Compound & Method & Remark & Energy of mixing from Ag and Au in the Fm-3m structure [meV/atom] \\
\hline
L1₀-ordered AuAg & r2SCAN meta-GGA & doubtful: it includes the strain energy of another functional's geometry & -77.45 \\